Computed values

[r2SCAN] HfTiMn (Imma): N(E_F) = 1.00 per eV per atom
[r2SCAN] orthorhombic Ca3Mg4Pt4 (Immm): N(E_F) = 0.34 per eV per atom
[r2SCAN] orthorhombic AuCuY2 (Amm2): N(E_F) = 0.74 per eV per atom
[r2SCAN] cubic Fe4RhW (F-43m): N(E_F) = 0.61 per eV per atom
[r2SCAN] orthorhombic AlB5Ni12 (Immm): N(E_F) = 0.42 per eV per atom
[r2SCAN] trigonal C3N3Sb2Ti8 (P-3m1): N(E_F) = 0.52 per eV per atom
[r2SCAN] Sc2RuZn4 (P4/nmm): N(E_F) = 0.12 per eV per atom
[r2SCAN] tetragonal FeHf2Ni (P4/mmm): N(E_F) = 0.68 per eV per atom